r2SCAN gives SrCuAs (space group No. 194) (temperature: 300, doping: 20) a complexity factor with 10²⁰ electrons per cm³ at 300 K of 4.5, a ratio of the best axis's peak power factor with electrons at 300 K to the worst axis's at that doping of 2.9, a complexity factor with 10²⁰ holes per cm³ at 300 K of 2.4, a ratio of the best axis's peak power factor with holes at 300 K to the worst axis's at that doping of 6.6 and a two-signed Seebeck coefficient at 300 K of -53 μV/K.